Calculations on Pt2Au2CdGe in P-6m2, no. 187 (cell parameters taken from Ni2Au2CdGe) with PBE yield a density of states within about 0.2 eV of the Fermi level of 0.412 states/eV per atom.

With TPSS, we obtain for LaIn2Sn in P4/mmm, no. 123 (ε_biax = +1% in the (110) plane) (remark: doubtful: the k-mesh, or the interpolation on it, may be too coarse) a density of states within about 0.2 eV of the Fermi level of 0.620 states/eV per atom and a mean Fermi velocity of 4.898 10⁵ m/s.

Calculations on LuPtSn in P-62m, no. 189 (under biaxial strain of +3% in the (0001) plane, other dimensions fixed) with PBE yield a density of states within about 0.2 eV of the Fermi level of 0.397 states/eV per atom, an energy relative to the unstrained cell of 27.10 meV/atom and a mean in-plane stress, positive in tension of 6.358 GPa.

With PBE, we obtain for FePtNi4 in P3m1, no. 156 (ε_biax = -0.5% in the (0001) plane) a density of states within about 0.2 eV of the Fermi level of 1.361 states/eV per atom, a spin polarisation near the Fermi level of -72.82 % and a largest spin moment on one atom of 2.550 μB.

Calculations on PdNiSi2 in P2_1/m, no. 11 (ε_biax = -0.75% in the (001) plane) with PW91 yield a density of states within about 0.2 eV of the Fermi level of 0.340 states/eV per atom, an energy relative to the unstrained cell of 1.223 meV/atom and a mean in-plane stress, positive in tension of -1.821 GPa.

With LDA, we obtain for ReMoS2Te2 in P3m1, no. 156 a density of states within about 0.2 eV of the Fermi level of 0.535 states/eV per atom.

Calculations on RuAsBr in P-6m2 with rev-vdW-DF2 yield a density of states within about 0.2 eV of the Fermi level of 0.727 states/eV per atom, a spin polarisation near the Fermi level of 4.46 % and a largest spin moment on one atom of 2.469 μB.

With LDA, we obtain for AuCu6 in R-3m (-1.5% uniaxial strain along [0001]) a density of states within about 0.2 eV of the Fermi level of 0.297 states/eV per atom.

Calculations on Zn2CuGeO4 in R3m, no. 160 with PBE yield a density of states within about 0.2 eV of the Fermi level of 0.352 states/eV per atom.

Calculations on Pb2RuO4 in I4/mmm, no. 139 with r2SCAN yield a density of states within about 0.2 eV of the Fermi level of 0.526 states/eV per atom.

Calculations on alpha-ZrSi in Pnma with r2SCAN yield a density of states within about 0.2 eV of the Fermi level of 0.236 states/eV per atom.

Calculations on ordered Hf0.75Ti0.25N in Pm-3m, no. 221 with PBE yield a density of states within about 0.2 eV of the Fermi level of 0.397 states/eV per atom, a shear modulus (Hill average) of 164.7 GPa, a Young's modulus (Hill average) of 410.2 GPa, an elastic constant C11 of 574.1 GPa, an elastic constant C12 of 115.3 GPa and an elastic constant C44 of 131.7 GPa.

Calculations on shandite-type Ni3Sn2S2 in R-3m (+2% biaxial strain in the (11-20) plane) with r2SCAN yield a density of states within about 0.2 eV of the Fermi level of 0.466 states/eV per atom.

Calculations on CoPdGe2 in P2_1, no. 4 (ε_biax = -3% in the (001) plane) with LDA (VWN) yield a density of states within about 0.2 eV of the Fermi level of 0.517 states/eV per atom.

With PBE, we obtain for MnBiTe3 in C2/m (remark: doubtful) a density of states within about 0.2 eV of the Fermi level of 0.231 states/eV per atom.

Calculations on CrPO2S2 in Cmmm with LDA yield a density of states within about 0.2 eV of the Fermi level of 0.382 states/eV per atom, a spin polarisation near the Fermi level of 45.79 % and a largest spin moment on one atom of 2.899 μB.

With PBEsol, we obtain for Ti5CN4 in R-3m, no. 166 a density of states within about 0.2 eV of the Fermi level of 0.394 states/eV per atom.

With PBE, we obtain for Zr3Ta3C4 in P-3m1, no. 164 (P = 5 GPa) a density of states within about 0.2 eV of the Fermi level of 0.432 states/eV per atom.

As measured, CoFe (Pm-3m) has an ordered moment of 3 μB (B2, for Fe, ordered alloy, approximate value, polarised neutron diffraction). With PBEsol, we obtain for CsCl-type CoFe a density of states within about 0.2 eV of the Fermi level of 0.720 states/eV per atom, a mean Fermi velocity of 3.867 10⁵ m/s, a spin polarisation near the Fermi level of -56.95 % and a largest spin moment on one atom of 2.742 μB.

With rev-vdW-DF2, we obtain for MgCdZn2O4 in P4mm (on the lattice of MgCdSn2O4) a density of states within about 0.2 eV of the Fermi level of 0.105 states/eV per atom.

Calculations on Fe3Co2Ni in Cmmm, no. 65 with r2SCAN yield a density of states within about 0.2 eV of the Fermi level of 0.826 states/eV per atom, a spin polarisation near the Fermi level of -67.50 % and a largest spin moment on one atom of 3.055 μB.

Calculations on Ga3AlN3P in P3m1, no. 156 (ε_biax = -0.75% in the (0001) plane) with PBE+D3(BJ) yield a density of states within about 0.2 eV of the Fermi level of 0.060 states/eV per atom.

With PBEsol, we obtain for KInHf2Se6 in Amm2, no. 38 (P = 2 GPa) (remark: doubtful: the cell's symmetry or starting geometry may have kept it from a lower structure) a density of states within about 0.2 eV of the Fermi level of 0.235 states/eV per atom.

With PBE, we obtain for In2PSb in R3m (at 8 GPa) (remark: doubtful) a density of states within about 0.2 eV of the Fermi level of 0.027 states/eV per atom.

With PBEsol, we obtain for WP in P-6m2 a density of states within about 0.2 eV of the Fermi level of 0.374 states/eV per atom and a mean Fermi velocity of 6.938 10⁵ m/s.

Calculations on MnFe2Co in C2/m, no. 12 (ε = -3.6% along [100], all other strain components zero) with PBE yield a density of states within about 0.2 eV of the Fermi level of 1.024 states/eV per atom, a spin polarisation near the Fermi level of 29.77 %, a largest spin moment on one atom of 2.329 μB and a uniaxial stress, positive in tension of -14.09 GPa.

With LAK, we obtain for ordered Si0.5Sn0.5 in P6_3/mmc, no. 194 a density of states within about 0.2 eV of the Fermi level of 0.483 states/eV per atom and a mean Fermi velocity of 9.863 10⁵ m/s.

Calculations on In2Te3 in R-3m with rSCAN yield a density of states within about 0.2 eV of the Fermi level of 0.230 states/eV per atom.

Calculations on ordered Zr0.4Ti0.6N in I4/mmm, no. 139 (under biaxial strain of +1.5% in the (001) plane, other dimensions fixed) with RPBE yield a density of states within about 0.2 eV of the Fermi level of 0.475 states/eV per atom, an energy relative to the unstrained cell of 8.722 meV/atom and a mean in-plane stress, positive in tension of 8.436 GPa.

With LDA, we obtain for D022 vanadium trialuminide in I4/mmm, no. 139 (remark: doubtful) a density of states within about 0.2 eV of the Fermi level of 0.209 states/eV per atom.

Calculations on FeCo2Si in Fm-3m, no. 225 with PBE (remark: doubtful) yield a density of states within about 0.2 eV of the Fermi level of 0.723 states/eV per atom and a spin polarisation near the Fermi level of -49.05 %.

With PBE, we obtain for Ta2SiGe in Pmmm (at 1.5 GPa) a density of states within about 0.2 eV of the Fermi level of 0.425 states/eV per atom and a mean Fermi velocity of 7.793 10⁵ m/s.